Calculated properties

Rh(111) surface reaction step Al(CH₃)₃(s) + RhF₆(s) → Al(CH₃)₃F(s) + RhF₅(s), with (s) denoting an adsorbed surface species by harmonic transition-state theory on r2SCAN+rVV10//rev-vdW-DF2 (remark: the same calculation in rev-vdW-DF2 missed its lab check on barriers; a bond is so stretched that an adsorbate may be little more than its pieces; a pose with a barely broken bond is lower; only an estimate, as no saddle converged; the slab's lower magnetic state isn't used; further bonds break past the saddle) -> log10 of the reverse rate constant in s⁻¹ at 300 °C, per site at unit coverages -1.0